Calculated properties

crystal & symmetry & case & theory & remark & result \\
\hline
4H-SiC & - & Na$_{C}$, 2b site (1/3, 2/3, 0.44), under the growth conditions most favorable for the defect & r2SCAN with HSE06 band edges & - & formation energy E$_{f}$ of the defect with charge +3 for a Fermi level at the top of the valence band 4.16 eV; formation energy E$_{f}$ of the defect with charge +2 for a Fermi level at the top of the valence band 5.30 eV; formation energy E$_{f}$ of the defect with charge +1 for a Fermi level at the top of the valence band 7.33 eV; formation energy E$_{f}$ of the defect with charge -1 for a Fermi level at the top of the valence band 11.89 eV; formation energy E$_{f}$ of the defect with charge -2 for a Fermi level at the top of the valence band 15.35 eV \\
Mg$_{3}$SeS$_{2}$ & Immm, #71 & Se$_{i}$, in the growth environment that most promotes this defect & r2SCAN with HSE06 band edges & - & formation energy E$_{f}$ of the defect with charge +1 for a Fermi level at the top of the valence band 1.82 eV \\
Sr2SnO4 & Cmce & Al on Sn's site, in the growth that favours it most & r2SCAN with HSE06 band edges & further charges may be stable & formation energy E$_{f}$ of the defect with charge 0 for a Fermi level at the top of the valence band 1.09 eV \\
Hf2ON2 & I4/mmm & Nb on Hf's site, in the growth that favours it most & r2SCAN with HSE06 band edges & further charges may be stable & formation energy E$_{f}$ of the defect with charge +1 for a Fermi level at the top of the valence band -1.32 eV; formation energy E$_{f}$ of the defect with charge 0 for a Fermi level at the top of the valence band 1.11 eV; formation energy E$_{f}$ of the defect with charge -1 for a Fermi level at the top of the valence band 4.55 eV \\